Calculated properties

| Compound | Space group | System | Theory | Remark | Result | experimental value |
|---|---|---|---|---|---|---|
| Be₆CdH₁₂ | R3̄ | - | r2SCAN+rVV10 | - | formation energy with respect to competing phases 78 meV/atom | - |
| Tl₂WO₄ | C2 | - | DFT (r2SCAN) | - | mass per unit volume 7.90 g/cm^3; formation energy with respect to competing phases -36 meV/atom; cohesive energy Ec 5.12 eV/atom | Tl2WO4 (hexagonal): density = 7.854 g/cm³ |
| Lu3Y4Pd4 | I4/mmm | - | DFT (r2SCAN) | - | mass per unit volume 8.27 g/cm^3; formation energy with respect to competing phases 70 meV/atom; cohesive energy Ec 4.80 eV/atom; DOS at the Fermi level 0.57 per eV per atom | - |
| Ti₆GaC | R3̄ | - | DFT (r2SCAN) | - | B0 128 GPa | - |
| La2O3 | Pbcn | (100) surface | DFT (r2SCAN) | - | E_surf 0.80 J/m² | - |
| Nb₅Te | Cmmm | - | DFT (r2SCAN) | - | magnetic moment per atom 0.00 μ_B/atom | - |
| Fe₁₂(BO₃)(CO₃)₁₁ | P1 | - | r2SCAN+U | - | formation energy -1.65 eV/atom | - |
| TiVO₃ | R3c | - | r2SCAN+U | - | B0 195 GPa | - |
| HgZnGa₂As₂Se₂ | Pm | - | r2SCAN+rVV10 | - | B0 66 GPa | - |
| Co₇Pt | Fm3̄m | - | DFT (r2SCAN) | - | cell volume per atom 11.6 Å^3/atom | - |
| Ba3SrTi4O12 | I4mm | neutral O vacancy, O-rich | DFT (r2SCAN) | - | energy of formation 5.17 eV | - |
| Sr₂ScAsO₆ | Fm3̄m | - | hybrid DFT (HSE06) | - | calculated min. direct gap 5.30 eV | - |
| Sr₂Ca₃Cr₂O₇ | Immm | - | hybrid DFT (HSE06) | - | calculated VBM–CBM gap 2.58 eV | - |
| CuSc7Zr8N16 | P-3m1 | - | DFT (r2SCAN) | - | mass per unit volume 5.78 g/cm^3; formation energy with respect to competing phases 36 meV/atom; cohesive energy Ec 6.77 eV/atom; DOS at the Fermi level 0.20 per eV per atom | - |
| Ni₃InN (100) | Pm3̄m | slab: large | the study of adsorption in BEEF-vdW (on RPBE's structures) | - | Bayesian error estimate σ for the adsorption energy of hydrogen (BEEF-vdW) 0.15 eV | - |
| SnGe₄Si₅ (132) | I4̄ | - | DFT (r2SCAN) | may be polar | E_surf 1.32 J/m² | - |